First-principles data

Hg₈S₆TeSe (Pm) / hybrid DFT (HSE06) / calculated energy band gap: 0.25 eV
LiMgH₃ (R3c) / mBEEF / calculated energy band gap: 4.84 eV
HgMg₃Te₄ (Amm2), uniaxially strained by -1% along [001] / hybrid DFT (HSE06) / calculated energy band gap: 1.73 eV
TiRuNiAl (F-43m), on the lattice of TiRuRhAl / r²SCAN+SOC / calculated energy band gap: 0.00 eV
BaRaSe₂ (Pmmn), periodic 2/2 multilayer / hybrid DFT (HSE06) / calculated energy band gap: 2.93 eV
YFI2 (P63/mmc) / vdW-DF / calculated energy band gap: 2.70 eV
BaSrAu₄ (Immm) / DFT (r2SCAN) / calculated energy band gap: 0.00 eV
Li₂TaNbO₄ (P-6m2), periodic 1/1 multilayer / DFT (r2SCAN) / calculated energy band gap: 1.71 eV
LaY₃O₆ (Cm) / DFT-PBEsol / calculated energy band gap: 4.00 eV
RbK₂ScCl₆ (R-3) / r²SCAN+D3(BJ) / calculated energy band gap: 4.67 eV
AlTeSe (P1) / hybrid DFT (HSE06) / calculated energy band gap: 0.72 eV
BaY (P6₃/mmc) / hybrid DFT (HSE06) / calculated energy band gap: 0.00 eV
KLa₂FeO₆ (R-3) / r²SCAN+rVV10 / calculated energy band gap: 1.28 eV
Rb₃BAs₂ (C2/c), shear strain of +1.8% between the [001] and [010] directions / hybrid DFT (HSE06) / calculated energy band gap: 2.03 eV
In3BP2Sb2 (Pmm2) / hybrid DFT (HSE06) / calculated energy band gap: 0.00 eV
Ga₃Al₄As₇ (I-4m2) / DFT (r2SCAN) / calculated energy band gap: 1.68 eV